Simulation summary

Calculations on Ca2ScNbO6 [No. 14] with r2SCAN meta-GGA yield a bulk modulus K of 166 GPa.